First-principles data

We ran HSE06 on AgMoF8 in I-4m2 and found that its calculated minimum direct energy gap is 2.85 eV and its calculated density is 4.06 g/cm3.